Calculated properties

Q: What does the study of doping limits (r²SCAN, against HSE06's band edges) give for the barium strontium telluride BaSr₃Te₄ (space group Pm-3m)?
A: The EF − EV at the p-type doping limit is -0.19 eV, the EC − EF at the n-type doping limit is -1.20 eV and the larger of the n-type and p-type doping limits is -0.19 eV.